{"formula": "MER-type SiO2 at 270 K and 1 bar", "xc": "PBE-D3(BJ)", "framework energy relative to the quartz phase [kJ/mol per T]": 13.1}